Simulation summary

Calculations on the F_O–Ge_La complex in A-type lanthanum oxide (-1 charge state, spin-1/2, at the O site with 4 La neighbors at an average distance of 2.39 Å, near-C1 symmetry) with DD-PBE0 on HSE06 geometries (remark: this charge is never the stable one) yield a summed spin population Σρ(F) of 0.01 electrons, a summed spin population Σρ(Ge) of 0.49 electrons, a summed spin population Σρ(La) of 0.15 electrons and a summed spin population Σρ(O) of 0.35 electrons. With r2SCAN on HSE06 geometries, we obtain for the F_O–Li_Ga complex in monoclinic gallium oxide (spin-3/2 complex with net charge +2 and nearly Cs symmetry, on the gallium and oxygen sites with 4 O and 4 Ga neighbors at mean distances of 1.84 and 2.01 Å respectively) (remark: the ground state is unsure) a summed spin population Σρ(F) of 0.00 electrons, a summed spin population Σρ(Ga) of -0.06 electrons, a summed spin population Σρ(Li) of -0.01 electrons and a summed spin population Σρ(O) of 3.07 electrons. With HSE06, we obtain for F on O's site next to a vacancy of O in cubic Y2O3 (Ia-3) (charge 0, spin 1/2, about C1 symmetry) a summed spin population Σρ(F) of 0.05 electrons, a summed spin population Σρ(O) of 0.31 electrons and a summed spin population Σρ(Y) of 0.65 electrons. Calculations on the F_O–Sn_Hf complex in monoclinic hafnium oxide (0 charge state, spin-1/2, at the O site with 3 Hf neighbors at an average distance of 2.08 Å, near-C1 symmetry) with DD-PBE0 on HSE06 geometries (remark: this charge is never the stable one) yield a summed spin population Σρ(F) of 0.06 electrons, a summed spin population Σρ(Hf) of 0.06 electrons, a summed spin population Σρ(O) of 0.47 electrons and a summed spin population Σρ(Sn) of 0.41 electrons. Calculations on the V_Ge–F_i complex in diamond-cubic germanium (Fd-3m) (charge state -1, total spin S = 1, near-Cs symmetry, experimental lattice constants) with HSE06 (remark: the ground state is unsure; probably depends on the cell's size) yield a summed spin population Σρ(F) of 0.06 electrons and a summed spin population Σρ(Ge) of 1.95 electrons. With DD-PBE0 on HSE06 geometries, we obtain for the F_O–Sc_Zr complex in monoclinic zirconia (P21/c) (+1 charge state, spin-1/2, at the O site with 3 Zr neighbors at an average distance of 2.09 Å, near-C1 symmetry) a summed spin population Σρ(F) of 0.01 electrons, a summed spin population Σρ(O) of 1.03 electrons, a summed spin population Σρ(Sc) of -0.01 electrons and a summed spin population Σρ(Zr) of -0.04 electrons. With PBEsol on HSE06 geometries, we obtain for F on O's site next to Y on Hf's site in HfZrO4 (Pc) (polar orthorhombic phase, Hf and Zr in alternate (001) planes, charge +1, spin 1/2, on the O site with 2 Hf and 1 Zr at a mean 2.11 Å, about C1 symmetry) (remark: a lower, rearranged state exists) a summed spin population Σρ(F) of 0.00 electrons, a summed spin population Σρ(Hf) of -0.01 electrons, a summed spin population Σρ(O) of 1.03 electrons, a summed spin population Σρ(Y) of 0.00 electrons and a summed spin population Σρ(Zr) of -0.02 electrons.